DFT results

Crystal	System	Theory	Remark	Result
reaction Ru(tmm)* → Ru(CH2C(CH)CH2)* + H* on Ru(0001) precovered with 11.8 O per nm²	1.02 nm² cell, tmm: trimethylenemethane	harmonic transition-state theory on rev-vdW-DF2	this method missed its lab check on clean surfaces' barriers; the layer rearranges into a higher form than its reference, and a lower one may exist	log10 of the forward rate constant in s⁻¹ (200 °C) -4.1; log10 of the forward rate constant in s⁻¹ (300 °C) -1.2; log10 of the forward rate constant in s⁻¹ (400 °C) 0.8; log10 of the backward rate constant in s⁻¹ (300 °C, per site at unit coverages) 7.0
the reaction CH3OH* → CH3O* + H* on Mo(110) precovered with 6.2 Br per nm²	1.12 nm² cell	harmonic transition-state theory on RPBE//rev-vdW-DF2	-	log10 of the forward rate constant in s⁻¹ (200 °C) 9.6; log10 of the forward rate constant in s⁻¹ (300 °C) 10.3; log10 of the forward rate constant in s⁻¹ (400 °C) 10.8; log10 of the backward rate constant in s⁻¹ (300 °C, per site at unit coverages) 0.4
the reaction hfac* + H2O2* → Hhfac* + OOH* on Rh(111)	Hhfac: hexafluoroacetylacetone (enol), hfac: hexafluoroacetylacetonate	harmonic transition-state theory on r²SCAN+rVV10//rev-vdW-DF2	the same calculation in rev-vdW-DF2 missed its lab check on barriers; a lower minimum lies just before the saddle; the slab's lower magnetic state isn't used	log10 of the forward rate constant in s⁻¹ (200 °C, per site at unit coverages) 10.8; log10 of the forward rate constant in s⁻¹ (300 °C, per site at unit coverages) 10.9; log10 of the forward rate constant in s⁻¹ (400 °C, per site at unit coverages) 10.9
CH₂F₂* dissociation to CHF₂* + H* at the (211) surface of iridium	-	harmonic transition-state theory on r²SCAN+rVV10//rev-vdW-DF2	the same calculation in rev-vdW-DF2 missed its lab check on barriers	log10 of the forward rate constant in s⁻¹ (200 °C) 10.0; log10 of the forward rate constant in s⁻¹ (300 °C) 10.3; log10 of the forward rate constant in s⁻¹ (400 °C) 10.5; log10 of the backward rate constant in s⁻¹ (300 °C, per site at unit coverages) 0.9; log10 of the reaction probability per collision from the gas (300 °C) -1.3